- Sr3Sn2O7 in Cmcm: HSE calculated energy gap 4.1 eV
- InAlS2 in C2/m: r²SCAN+rVV10 NN Al–S separation 2.24 Å, NN In–S separation 2.71 Å
- MgPd2Au2 in C2/m: r²SCAN Vzz(Mg) 0.14 ×10²¹ V/m², EFG asymmetry parameter η at the Mg site 0.97, magnitude of the Mg quadrupole coupling constant 0.682 MHz, frequency of the uppermost Mg NQR line 0.181 MHz
- La2MgRh2 in Immm: r²SCAN imaginary part of the interband dielectric function at 0.5 eV 42, imaginary part of the interband dielectric function at 0.75 eV 35, imaginary part of the interband dielectric function at 1 eV 26, imaginary part of the interband dielectric function at 1.25 eV 18, imaginary part of the interband dielectric function at 1.5 eV 18, imaginary part of the interband dielectric function at 2 eV 16